1. amorphous oxide with a metal composition of In:Ga:Zn = 1:3:2, hydroxyl's O at interstitial H (charge +1): r2SCAN with a full core hole (remark: such values missed their lab check; a learned potential made the glass) normalized first moment of the O K-edge XAS over 528–548 eV (1 eV broadening, energy axis aligned to the experimental ZnO peak, highest of 16 sites) 539.90 eV, site-to-site variation (1σ) in the O K-edge XAS centroid energy across 16 sites 0.27 eV, mean shift of the O K-edge absorption onset relative to the same atom in the defect-free structure (16 sites) 1.84 eV, shift in the O K-edge onset energy relative to the same atom in the defect-free structure, lowest value among 16 sites 1.23 eV, chemical shift of the O K absorption edge onset relative to the same atom with no defect (top of the range over 16 sites) 2.25 eV, standard deviation (1σ) of the O K-edge absorption onset shift over 16 sites 0.31 eV
2. amorphous In-Ga-Zn oxide (In:Ga:Zn = 1:2:1), hydroxyl's O at interstitial H (charge +1): r2SCAN with half a core hole (remark: such values missed their lab check; a learned potential made the glass; some sites include a lasting rearrangement of the glass) normalized first moment of the O K-edge XAS over 528–548 eV (1 eV broadening, energy axis aligned to the experimental ZnO peak, highest of 15 sites) 540.69 eV, site-to-site variation (1σ) in the O K-edge XAS centroid energy across 15 sites 0.28 eV, mean shift of the O K-edge absorption onset relative to the same atom in the defect-free structure (15 sites) 1.85 eV, shift in the O K-edge onset energy relative to the same atom in the defect-free structure, lowest value among 15 sites 0.96 eV, chemical shift of the O K absorption edge onset relative to the same atom with no defect (top of the range over 15 sites) 2.52 eV, standard deviation (1σ) of the O K-edge absorption onset shift over 15 sites 0.42 eV